First-principles data

Sr on Hf's site next to Ta on Hf's site in HfO2 (Pca21) (charge 0, spin 1/2, about C1 symmetry, nucleus: Hf with 7 O at 2.01 to 2.31 Å, 2.08 Å from the atom with the most spin) was studied in DD-PBE0 on HSE06 geometries (remark: this charge is never the stable one; the electron may be partly the host's own; the isotropic part lacks core polarization), where its A_iso(¹⁷⁷Hf) equals -24.0 MHz and its ¹⁷⁷Hf dipolar HFC A_dip (A∥ = A_iso + 2A_dip) equals -0.92 MHz.